DFT results

Formula & Symmetry & System & Functional & Adsorption energy of H by a learned potential, which relaxed the structure [eV] & Adsorption energy of N by a learned potential, which relaxed the structure [eV] & Adsorption energy of H less that of N by a learned potential, which relaxed the structure [eV] \\
\hline
Re2Os2Ir & R-3m & (0001) surface & PET-MAD, on a structure that it relaxed and DFT didn't & -0.48 & -0.79 & 0.30 \\